crystal & case & method & remark & ⁶⁷Zn quadrupole coupling C_Q (eQV_zz/h) [MHz] \\
\hline
amorphous InGaZnO4 of low density (5.53 g/cm³) & Zn atom (bonded to 4 O at 1.89 to 2.03 Å), defect-free, quenched sample 8 & LAK on r2SCAN geometries & such values missed their lab check; a learned potential made the glass; the sign means little, as η is near 1 & 17.0 \\